First-principles data

LaNiSn (Pnma), r2SCAN structure, axes b < c < a / HSE06 + Boltzmann transport with a constant mean free path (remark: the same calculation in r2SCAN missed its lab check) / weak-field ordinary Hall coefficient at 295 K with the magnetic field along the a axis: 5.71 ×10⁻¹⁰ m³/C / initial slope dρ_H/dB of the ordinary Hall resistivity for B ∥ b at 295 K (negative if electron-like): 4.85 ×10⁻¹⁰ m³/C / 295 K low-field ordinary Hall coefficient (B along c, electrons negative, holes positive): 0.046 ×10⁻¹⁰ m³/C / orientationally averaged weak-field ordinary Hall coefficient at 295 K: 3.53 ×10⁻¹⁰ m³/C
low-density amorphous InGaZnO4 (4.75 g/cm³), O atom (neighbours Ga at 1.91 Å (which has 4 O), Zn at 2.02 Å (4 O), In at 2.18 Å (4 O), In at 2.21 Å (5 O); 3.13 Å from the defect) at an O vacancy holding one H (charge 0; as H on metal; the missing O was bonded to 1 In, 1 Ga and 1 Zn; nearest metals In at 1.7 Å, Zn at 2.2 Å, Zn at 3.2 Å, In at 3.4 Å and Ga at 3.4 Å) / LAK on r2SCAN geometries (remark: not checked against measurements; a learned potential made the glass; this form is never the stable one in HSE06) / one-third of the trace of the ¹⁷O hyperfine tensor: -65.3 MHz / ¹⁷O HFC tensor principal value of least magnitude: -54.5 MHz / intermediate-magnitude principal value of the ¹⁷O hyperfine tensor: -54.9 MHz / ¹⁷O hyperfine principal value (largest in magnitude): -86.6 MHz
reaction cyclo[C(C)CHCHCHCH]* → CHCHCHC(C)CH* on Ni-terminated δ-Ni2Si(100) (axes b < a < c) / rev-vdW-DF2 (remark: this method missed its lab check) / energy barrier for the surface reaction from the adsorbed initial state: 1.59 eV
gaseous ZrBr / ωB97M-V//PBE0-D3(BJ) (remark: spin-orbit coupling is treated only roughly; a ground state's spin is unsure) / ΔE(BS doublet − quartet): 5.9 kJ mol⁻¹
hydroxylated monoclinic ZrO2(-111), with 4.5 bridging OH per nm², reaction MoCp2H2 → MoH(C5H5)2* + H* (MoCp2H2 = bis(cyclopentadienyl)dihydridomolybdenum), 1.33 nm² cell, gas at 10 Pa / transition-state theory on optB88-vdW//r2SCAN+rVV10 (remark: r2SCAN+rVV10 missed its lab check on sticking probabilities; includes a rearrangement of the surface; the product can fall back, so it assumes a further step that takes 1 s; with estimated vibrations) / log10 of the net rate per site in s⁻¹ at 150 °C, for this reaction in the absence of competing ones: -15.1 / log10 of the net rate per site in s⁻¹ at 250 °C, for this reaction in the absence of competing ones: -12.5 / log10 of the net rate per site in s⁻¹ at 350 °C, for this reaction in the absence of competing ones: -12.1 / log10 of the net rate per site in s⁻¹ at 450 °C, for this reaction in the absence of competing ones: -12.3
clean (110) surface of tungsten, (cyclopentadienyl)tris(dimethylamido)zirconium adsorbed, 1.13 nm² cell / r2SCAN+rVV10 (remark: crowded by its periodic images; the adsorbed molecule has a nearly broken bond) / shift in the slab cell's dipole moment caused by adsorption (positive end towards vacuum counted as positive): 1.16 e Å / work function change ΔΦ on adsorption: -1.86 eV / ΔZPE for adsorption: -0.12 eV / entropy of adsorption in the harmonic approximation at 250 °C and 1 bar: -268 J/(mol K)
alpha-Al2O3 (R-3c), Sn on Al's site, charge 0, spin 1/2, about C3 symmetry, nucleus: O with 3 Al at 1.85 to 1.97 Å and 1 Sn at 2.21 Å, 2.21 Å from the atom with the most spin, mean of 3 alike / r2SCAN on HSE06 geometries (remark: this charge is never the stable one) / ¹⁷O quadrupolar coupling constant C_Q: 2.13 MHz / site spin magnetisation (Voronoi-cell integration): 0.033 electrons
HF on amorphous SiO2 with fluorine at 4.1 per nm², coverage 0.69 per nm², intact / RPA+rSE@PBEsol//r2SCAN+rVV10 (remark: not checked against measurements; one small patch, and a learned potential made the glass; the surface is metastable, as it has a lower form) / adsorbate binding energy E_b (more negative = stronger binding): -0.34 eV